Calculated properties

Crystal	Symmetry	Case	Functional	Net spin moment of the cell [μB]	Largest spin moment on one atom [μB]
CrGa2AlO6	R3	neutral Ga vacancy (site 1 of 2), 40-atom cell	r²SCAN	9	2.562
Cs₂LiMnH₆	P3̄	neutral Heᵢ defect, 30-atom supercell	EV93	6	2.049